Simulation summary

Q: What does MS-B86bl give for ordered Sr0.5Ca0.5TiO3 (space group R3, no. 146)?
A: The ΔH_mix relative to CaTiO3 (R-3) and SrTiO3 (R-3) is 0.837 meV per atom.